vdW-DF2 gives Mg4ZnCdO6 [C2/m] an atomic volume of 10.8 Å³/atom.
DFT (PBEsol) gives MgHg2SSe2 [Cmc21] an incompressibility of 52 GPa.
hybrid DFT (HSE06) gives Mn3Co4Pb [I4/mmm] a calculated E_g of 0.00 eV.
DFT (r2SCAN) gives SrZn2AlGe [I4mm] an out-of-plane (c-axis) ρλ product of 35.41 10⁻¹⁶ Ω m².
PET-OMAD-S (machine-learned potential) predicts that CdHg2Te3 [P3m1] has an atomic volume of 34.5 Å³/atom.
DFT-LDA gives Al4Sb3As [R-3m] (at 6 GPa) an average DOS within approximately ±0.2 eV of the Fermi level of 0.376 states/eV per atom.
RPA@r2SCAN gives Ti3NbB4 [Cm] an E_form of -0.84 eV/atom.
DFT (PBEsol) predicts that NiAgIn4 [P4/mmm] (remark: without LO-TO splitting) has a top zone-centre optical mode of 190 cm⁻¹.
r2SCAN+rVV10 predicts that SnIn4Se7 [P-3m1] (remark: without LO-TO splitting) has a top zone-centre optical mode of 203 cm⁻¹.
DFT (PBEsol) predicts that CaYCu2Ga4 [Amm2] has an atomic volume of 17.3 Å³/atom.
HSE12 gives SrNiAuZn [R3m] an average DOS within approximately ±0.2 eV of the Fermi level of 0.338 states/eV per atom and a mean Fermi velocity ⟨v_F⟩ of 7.552 10⁵ m/s.
DFT (PBEsol) gives RhCd2 [P4/mmm] an incompressibility of 103 GPa.
hybrid DFT (HSE06) gives BaCaCuGe [R3m] an average DOS within approximately ±0.2 eV of the Fermi level of 0.622 states/eV per atom and a mean Fermi velocity ⟨v_F⟩ of 3.468 10⁵ m/s.
PBE0 gives RbYRuH6 [F-43m] a lowest zone-centre optic mode frequency (negative when imaginary) of 56.29 cm⁻¹.
PET-OMat-S (machine-learned potential) gives ZrMo4VN6 [R3] an atomic volume of 10.1 Å³/atom.
rev-vdW-DF2 gives BaSr2Mg2As4 [C2/m] a mixing energy relative to Ba3Mg2As4 and Sr3Mg2As4 in the C2/m structure of 22.16 meV/atom.
HISS+SOC predicts that CuGeTe [Pmn21] (at the lattice parameters of PdGeTe) has a calculated E_g of 0.00 eV.
MN12-L predicts that LaTeF [P63/mmc] has a hole conductivity effective mass (directional harmonic mean) of 0.456 mₑ.
OFR2 gives La2Lu3ZrGa4 [C222] (remark: doubtful: it includes the strain energy of another functional's geometry) a mixing energy relative to LaLu2Ga2 and LaZr2Ga2 in the I4/mmm structure of 20.36 meV/atom.
DFT (r2SCAN) gives KSbF6 [Fm-3m] an atomic volume of 22.9 Å³/atom.
HISS predicts that TaAsO [P21/c] has an atomic volume of 15.2 Å³/atom.
MS0 predicts that CaZn2GaAl [I-4m2] has a calculated E_g of 0.00 eV.
hybrid DFT (HSE06) gives GaSc3InN5 [Imm2] an E_form of -1.17 eV/atom.
DFT (r2SCAN) predicts that Al4N3P [P3m1] (P = 12 GPa) has an atomic volume of 11.7 Å³/atom.
r2SCAN+D3(BJ) gives In3GaSe3S [Cm] (+1.5% uniaxial strain along [001]) an atomic volume of 27.7 Å³/atom.
RS-DDH predicts that ScCu2GaO4 [P-3m1] (under biaxial strain of +2.25% in the (0001) plane) has a calculated E_g (direct) of 3.385 eV.
DFT (PBEsol) gives Sr2CuZn [R3m] an atomic volume of 31.4 Å³/atom.
DFT (PBEsol) gives Sc2SbBi [P63/mmc] (P = 1.5 GPa) (remark: without LO-TO splitting) a top zone-centre optical mode of 252 cm⁻¹.
DFT (PBEsol) gives NaCd2InSeS3 [Cm] an atomic volume of 26.3 Å³/atom.
B3LYP predicts that GaIn4P2As3 [I-4m2] has a calculated E_g (direct) of 0.638 eV.
SCAN0 gives Cu2CrS4 [P-42m] (-2% biaxial strain in the (001) plane) a calculated E_g of 2.00 eV.
DFT (PBEsol) gives Pt2Co4AlGa5 [I4/mmm] an E_form of -0.43 eV/atom.